First-principles data

* Ga<sub>3</sub>NiYSr (I-4m2, #119), (001) surface plane, non-spin-polarized: r2SCAN meta-GGA work function φ 2.15 eV
* PbB<sub>2</sub>O<sub>4</sub> (Pbcn, #60): HSE06 hybrid DFT calculated E<sub>gap</sub> 4.67 eV
* GaAl2N3 (Cmc21): r2SCAN meta-GGA volume per atom 10.7 A^3/atom
* AcAsS (Pnma, #62): r2SCAN meta-GGA formation energy from the elements -1.90 eV atom⁻¹
* Ca<sub>2</sub>BiO<sub>6</sub>As (Cmc2<sub>1</sub>, #36): r²SCAN+U, scaled to measurement Mn²⁺ emission energy (r2SCAN+U) 1.92 eV
* Nb2Mo4PdHg5C4 (P-3m1): r2SCAN meta-GGA mass per unit volume 11.85 g/cm^3, cohesion energy 4.65 eV atom⁻¹, electronic density of states at the Fermi level N(E<sub>F</sub>) 0.46 per eV per atom
* Ca2Zn2As2S (R-3m): r²SCAN+rVV10 bulk modulus K 66 GPa
* cubic double perovskite TaScBa<sub>2</sub>O<sub>6</sub>, neutral O monovacancy, oxygen chemical potential at its upper limit: r2SCAN meta-GGA formation energy 6.98 eV
* Al<sub>2</sub>Ti<sub>3</sub>C<sub>2</sub> (R-3m, #166): r2SCAN meta-GGA volume per atom 13.4 A^3/atom
* Tc<sub>3</sub>Ge<sub>2</sub>As (Pnma, #62): r²SCAN+rVV10 mass per unit volume 9.44 g/cm^3, formation energy ΔE<sub>cp</sub> relative to the most competing phases 73 meV atom⁻¹, electronic density of states at the Fermi level N(E<sub>F</sub>) 0.84 per eV per atom
* TlIn4Al5F30 (P-1): r²SCAN+rVV10 volume per atom 12.0 A^3/atom
* Ti<sub>2</sub>ScCuS<sub>6</sub> (P312, #149): r2SCAN meta-GGA formation energy from the elements -1.47 eV atom⁻¹
* Ba2SiH4 (Imm2): r²SCAN+rVV10 mass per unit volume 3.85 g/cm^3, formation energy ΔE<sub>cp</sub> relative to the most competing phases 108 meV atom⁻¹, cohesion energy 3.12 eV atom⁻¹
* Na2Y2B2TeO10 (P21/c), (011) surface: r2SCAN meta-GGA E<sub>surf</sub> 0.95 J/m2
* Ti<sub>2</sub>Lu<sub>2</sub>O<sub>5</sub>Se<sub>2</sub> (Cmmm, #65): r2SCAN meta-GGA total magnetic moment per atom 0.00 μ_B/atom
* MgSeO<sub>3</sub>·2H<sub>2</sub>O (P2<sub>1</sub>/c, #14): r2SCAN meta-GGA G 27 GPa, modulus of elasticity 69 GPa
* TaNbW2 (Fm-3m): r2SCAN meta-GGA G 73 GPa, modulus of elasticity 199 GPa
* Ti<sub>3</sub>Hf<sub>6</sub>Sc<sub>3</sub>AsTe<sub>23</sub> (P3, #143): r2SCAN meta-GGA G 15 GPa, modulus of elasticity 36 GPa
* La<sub>5</sub>NSe<sub>4</sub> (P-1, #2), (1-10) surface plane: r2SCAN meta-GGA E<sub>surf</sub> 0.69 J/m2
* UAgCsSe<sub>3</sub> (Cmcm, #63): r²SCAN+rVV10 average surface energy γ<sub>avg</sub> of the Wulff particle 0.46 J/m2, surface area fraction of the dominant form on the equilibrium crystal shape 43 %, equilibrium morphology flatness 1.42, elongation of the equilibrium morphology 1.01, particle sphericity from the Wulff construction 0.87, E<sub>form</sub> (5 nm NP) -1.193 eV atom⁻¹
* WZr<sub>2</sub>Hf<sub>2</sub>C<sub>5</sub> (C2/m, #12): r2SCAN meta-GGA G 198 GPa, modulus of elasticity 477 GPa
* Al<sub>3</sub>CrMoSi (P4mm, #99): r2SCAN meta-GGA maximum local moment m<sub>max</sub> 3.12 Bohr magnetons, net magnetization 0.00 T, absolute spin polarisation at the Fermi level 0.00 %, energetic preference for ferromagnetism over the lowest-lying alternative ordering -24 meV per magnetic atom
* AuGdO<sub>3</sub> (Pbcm, #57): r2SCAN meta-GGA formation energy from the elements -2.04 eV atom⁻¹
* ZrPaSrNaO<sub>6</sub> (Pc, #7): r2SCAN meta-GGA total magnetic moment per atom 0.00 μ_B/atom